First-principles data

Crystal, Space group, expt., Method, Result
VRe, Pm-3m, -, r2SCAN, mean atomic volume 14 Å³ per atom
Nb4CuGeH2, I422, -, PBEsol, mean atomic volume 13 Å³ per atom
Ba2Pb, P6_3/mmc, Ba2Pb (Pnma): formation enthalpy = -201 kJ/mol, r2SCAN, enthalpy of formation -0.7 eV atom⁻¹
BiOBrCl2, C2/m, -, r2SCAN+rVV10, mean atomic volume 24 Å³ per atom